{"formula": "4H polytype of SiC (P6₃mc) in which titanium occupies 1.56% of the silicon sites (7.6×10²⁰ dopants per cm³)", "case": "periodic array of neutral dopants, site beside 4 C (quasi-cubic), at the undoped r2SCAN lattice, site symmetry 3m, no spin-orbit coupling", "xc": "r2SCAN", "remark": "not checked against measurements; another form is close in energy, and other methods may prefer it", "mean energy of the second-lowest Ti d level in the conduction band (above the valence band edge) [eV]": 3.72, "bottom of the second-lowest Ti d level in the conduction band (above the valence band edge) [eV]": 3.53, "top of the second-lowest Ti d level in the conduction band (above the valence band edge) [eV]": 4.00, "filling of the second-lowest Ti d level in the conduction band [%]": 0.0, "share on Ti of the second-lowest Ti d level in the conduction band [%]": 35}